DFT results

Q: What does MVS give for F at the O position in RbYbO$_2$ [No. 166] (1 of 14 replaced)?
A: The density of states within about 0.4 eV of the Fermi energy is 0.137 states/eV per atom.

Q: What does WC give for a neutral Ge interstitial in SnGe3C2 [P3m1] (24-atom cell)?
A: The density of states within about 0.4 eV of the Fermi energy is 0.160 states/eV per atom.

Task: estimate the HSE result for hexagonal HoFe3B2 [P6/mmm].
Answer: net magnetization 1.69 μB per atom

Q: What does r2SCAN+D3(BJ) give for a freestanding sheet of Hf$_3$SnSe$_8$ [No. 10] (layer count 1)?
A: The calculated VBM–CBM gap is 0.28 eV.

Q: What does r²SCAN give for Hf at the Sc position in Sc$_2$TiB$_6$ [No. 162] (1 of 12 replaced)?
A: The lattice constant a is 5.373 Å, the c-axis lattice parameter is 3.419 Å, the doped-site bond distance d$_{avg}$, averaged over the 12 nearest neighbours is 2.484 Å and the ΔV/V (per-atom volumes) is -0.071 %.

Q: What does r²SCAN give for the neutral Zn self-interstitial in Y$_6$ZnSe$_5$ [No. 12] (36-atom simulation cell)?
A: The largest displacement of a host atom is 0.371 Å.

Task: estimate the r²SCAN result for a neutral vacant Pt site (site 1 of 3) in Pt$_5$Ag$_3$ [No. 8] (32-atom simulation cell).
Answer: mean outward relaxation of the nearest neighbours around the defect -0.045 Å and largest displacement of a host atom 0.379 Å

Q: What does r²SCAN give for a sheet of In2S2Se?
A: The lattice constant a is 3.864 Å and the z$_{max}$ − z$_{min}$ of the atomic positions is 6.177 Å.

Q: What does r2SCAN+rVV10 give for a (0001) slab of Ni$_3$AuSb$_8$ [No. 148] (film 10.9 angstroms in thickness)?
A: The density of states within about 0.2 eV of the Fermi energy is 0.561 states/eV per atom.

Q: What does r²SCAN give for a (10$\bar{1}$0) slab of WCo$_5$ [No. 189] (film 15.1 angstroms in thickness)?
A: The density of states within about 0.2 eV of the Fermi energy is 0.985 states/eV per atom, the electron spin polarization in an energy window around E$_F$ is -33.65 % and the max. atomic spin moment m$_s$ is 1.865 μ_B.

Q: What does r²SCAN give for CuAgIn$_2$Sb$_2$S$_8$ [No. 44]?
A: The crystal density is 4.803 g/cc, the mean NN distance is 2.458 Å, the lattice constant a is 7.499 Å, the b-axis lattice constant is 7.609 Å, the c-axis lattice parameter is 10.92 Å and the Ag–neighbour distance averaged over the 4 closest atoms is 2.476 Å.

Task: estimate the HSE result for Pd$_{14}$BiPbAs$_4$ [No. 65].
Answer: calculated VBM–CBM gap 0.00 eV

Q: What does N12 give for Au$_8$Ag$_2$InSn [No. 12]?
A: The cell volume per atom is 18.1 Å3/atom.

Task: estimate the DFT-LDA result for the neutral C self-interstitial in CuN$_3$C$_3$H$_4$Cl [No. 2] (24-atom simulation cell) (remark: doubtful: differences from other cells or methods may come from unequal k-meshes, smearings or other settings).
Answer: max. atomic spin moment m$_s$ 1.293 μ_B

Q: What does PET-MAD-S 1.6 (machine-learned potential) give for Cd$_3$Hg$_2$Se$_2$S$_3$ [No. 44]?
A: The cell volume per atom is 27.0 Å3/atom.

Q: What does GGA-PBEsol give for a (010) slab of Ca$_2$O$_2$Cl$_3$ [No. 12] (film 4.0 angstroms in thickness)?
A: The electron work function is 6.52 eV.